Calculated properties

According to DFT-PBEsol, ScAuIn (F-43m) has a heat of formation of -0.61 eV/atom.

At the optB88-vdW level, NiInGe (F-43m) (remark: without LO-TO splitting) shows a highest phonon wavenumber at q = 0 (without LO–TO splitting) of 177 cm⁻¹.

At the DFT (LDA) level, ordered Ba0.8Sr0.2O (I4/m) (remark: doubtful: it includes the strain energy of another functional's geometry) shows a heat of formation of -2.92 eV/atom.

At the DFT-r2SCAN level, Mg3Hf4Zr2 (P-1) (at 2 GPa) shows a cell parameter a of 5.512 Å, a lattice parameter b of 5.514 Å, a length of lattice vector c of 7.844 Å, a density of 8.013 g/cm3, an average nearest-neighbor distance of 3.069 Å and a min. Mg–1NN distance of 3.171 Å.

According to DFT-PBEsol, MgHg2S3 (Immm) has a heat of formation of -0.50 eV/atom.

According to PBEsol+U, paramontroseite VO2 (Pnma) (under biaxial strain of +2.4% in the (010) plane) has a total magnetic moment per atom of 0.33 Bohr magnetons per atom.

According to DFT-r2SCAN, InGa2SbAs2 (Cm) (remark: doubtful: the gap is so narrow that the bands may be inverted) has a reciprocal of the direction-averaged inverse hole effective mass of 0.053 m0.

At the DFT-r2SCAN level, Ir2AlGa (Fm-3m) shows a ρ(300 K) of 7.7 μΩ cm.

At the DFT-HSE06 level, wurtzite ZnO (P63mc) (under biaxial strain of -1.5% in the (10-10) plane) shows a calculated E_gap of 2.52 eV. In the lab, unstrained ZnO (P63mc) shows a band gap of 3.2 eV (bulk).

At the SevenNet-0 (machine-learned potential) level, In4AlSb3As2 (Imm2) shows a wavenumber of the lowest-lying optical phonon at the Brillouin zone centre (negative if imaginary) of 37.03 cm⁻¹.

According to SG4, Na2Li2CaP2 (R-3m) has a B0 of 38 GPa.

At the MS-B86bl level, Ca3FeCu2O6 (C2/m) shows a total magnetic moment per atom of 0.29 Bohr magnetons per atom.